Computed values

| formula | symmetry | method | lowest zone-center optical phonon frequency (negative if imaginary) [cm-1] |
|---|---|---|---|
| LaNi₂SnP | P4/nmm | PBEsol | 46.22 |
| LaFe₂C₂ | Fddd | PET-OMat-S (machine-learned potential) | 105.1 |
| RhCoZnAl | F4̄3m | SevenNet-l3i5 (machine-learned potential) | 165.7 |
| Y₂Co₂Ga | Cmmm | PBEsol | 107.9 |